Simulation summary

| Crystal | Space group | Method | Volume [Å3/atom] |
|---|---|---|---|
| RbHf₂Ti₃C₄O₂ | P-3m1 | r²SCAN | 12.1 |
| La2W3O12 | C2/c | r²SCAN | 15.2 |
| KY₃H₄F₆ | Fm-3m | HSE06 | 13.4 |
| Ca₃Fe₂Te₂O₁₂ | I4₁/acd | r²SCAN | 13.2 |
| ZnMo₂O₇ | Pa-3 | r²SCAN | 17.6 |
| Tl₄Au₆Se₅ | P31m | r2SCAN+rVV10 | 27.4 |
| Ti₈Pt₈Ge₄Si₃Sb | I-4m2 | r²SCAN | 17.6 |
| CsTlMgSnO4 | R3c | r²SCAN | 19.0 |
| Sc₃Ni₂Si₂I | P6₃/mmc | r²SCAN | 18.7 |
| Ba₄Mn₃Ti(P₂O₇)₄ | P1 | r2SCAN+U | 13.2 |
| Cs2SrMgF6 | Pm-3m | r2SCAN+rVV10 | 17.8 |
| Ti7V8BO28 | P1 | r2SCAN+U | 11.5 |